DFT results

| Crystal | Space group | System | Method | Calculated blueshift of the optical absorption onset from the electronic band gap, spin–orbit effects included [eV] | n(589 nm) with SOC | Birefringence Δn at 589 nm including spin-orbit coupling |
|---|---|---|---|---|---|---|
| Cd2Zn2TeSe3 | C2 | gap: G0W0, wavelength: 589, thickness: 500 | an independent-particle absorption spectrum with spin-orbit coupling (r2SCAN, with G0W0's shift) | 0.00 | 2.84 | 0.075 |